First-principles data

ωB97M(2)//PBE0-D3(BJ) run on gas-phase reaction InH2Cl → InH + HCl (remark: not checked against measurements) finished: enthalpy of reaction at 298 K = 126.1 kJ mol⁻¹
ωB97M-V//PBE0-D3(BJ) run on gas-phase reaction SiCl3OCH3 → SiHCl3 + HCHO finished: enthalpy of reaction at 298 K = 199.7 kJ mol⁻¹
CCSD(T)//ωB97X-D3(BJ) run on the gas-phase abstraction MoO2Cl2 + H → MoO2Cl + HCl (remark: the same calculation in ωB97M-V missed its lab check on transition metals' reaction enthalpies) finished: ΔH_rxn at 298 K = -22.6 kJ mol⁻¹
PBE0-D3(BJ) run on the gas-phase reaction ScCl3 + NH3 → ScCl2(NH2) + HCl (remark: not checked against measurements) finished: enthalpy of reaction at 298 K = 91.1 kJ mol⁻¹, reaction entropy at 298 K and 1 bar = 6 J/(mol K)
r2SCAN-D4//ωB97X-D3(BJ) run on the gas-phase ligand exchange WH2Cp2 + Zn(C2H5)2 → WH(C2H5)Cp2 + ZnH(C2H5) (remark: not checked against measurements) finished: ΔH_rxn at 298 K = 44.9 kJ mol⁻¹
PBE0-D3(BJ)//ωB97X-D3(BJ) run on gas-phase oxidative addition Ru(C2H5)Cp(CO) + SiH4 → RuH(C2H5)(SiH3)Cp(CO) (remark: the same calculation in ωB97M-V missed its lab check on transition metals' reaction enthalpies; the bond is only partly broken in the product) finished: ΔH_rxn at 298 K = -94.8 kJ mol⁻¹
r2SCAN-D4//PBE0-D3(BJ) run on gas-phase reaction PH2(OiPr) → PH2(OH) + propene (remark: not checked against measurements) finished: enthalpy of reaction at 298 K = 76.6 kJ mol⁻¹
optB88-vdW//PBE0-D3(BJ) run on gas-phase reaction Ta(CH3O)5 → Ta(CH3O)4 + CH3O (remark: not checked against measurements) finished: enthalpy of reaction at 298 K = 417.0 kJ mol⁻¹
ωB97M(2)//PBE0-D3(BJ) run on gas-phase reaction CH3C(CH3)O → CH3CO + CH3 finished: enthalpy of reaction at 298 K = 355.5 kJ mol⁻¹
r2SCAN-D4//ωB97X-D3(BJ) run on the gas-phase silylation ZrF4 + Si2H6 → Zr(SiH3)F3 + SiH3F (remark: not checked against measurements) finished: ΔH_rxn at 298 K = 105.4 kJ mol⁻¹
PBE0-D3(BJ)//ωB97X-D3(BJ) run on abstraction Al(C2H5)3(g) + CH3(g) → Al(CH3CH)(C2H5)2(g) + CH4(g) finished: ΔH_rxn at 298 K = -53.6 kJ mol⁻¹
ωB97M-V//ωB97X-D3(BJ) run on the gas-phase ligand exchange IrF6 + TiCl4 → IrClF5 + TiCl3F (remark: not checked against measurements; strong spin-orbit coupling is left out) finished: ΔH_rxn at 298 K = -57.1 kJ mol⁻¹, Gibbs free energy of reaction at 100 °C and 1 bar = -67.7 kJ mol⁻¹, Gibbs free energy of reaction at 200 °C and 1 bar = -70.7 kJ mol⁻¹, Gibbs free energy of reaction at 300 °C and 1 bar = -73.7 kJ mol⁻¹, Gibbs free energy of reaction at 400 °C and 1 bar = -76.7 kJ mol⁻¹